crystal & symmetry & case & method & remark & result \\
\hline
Ca1 O2 Se1 Sn1 & Amm2 & - & r²SCAN & doubtful & DOS within ~0.2 eV of E$_F$ 0.034 states/eV per atom \\
ordered NiGe$_{0.25}$Si$_{0.75}$ & R3 & -1% biaxial strain parallel to (11$\bar{2}$0) & RPBE & - & cell volume per atom 12.2 Å³ per atom \\